1. dissociation of adsorbed CH₃C(C)C(CH₃)CHO into adsorbed CH₃C(C)C(CH₃)CO and H on Ru(101̄5): optB88-vdW//rev-vdW-DF2 (remark: the same calculation in rev-vdW-DF2 missed its lab check) activation barrier from the adsorbed reactant 0.62 eV
2. the reaction CH3N(C)CH2* → CH3NC* + CH2* on Mo(110): rev-vdW-DF2 (remark: this method missed its lab check) activation barrier from the adsorbed reactant 0.59 eV